[MACE-MPA-0 (machine-learned potential)] La1 Nb1 O8 Sc1 Ta1 in I-4 (remark: doubtful: the cell and its end members may not have kept one structure): energy relative to the composition-weighted average of LaScTa2O8 and LaScNb2O8 in their I-4 forms = 0.660 meV per atom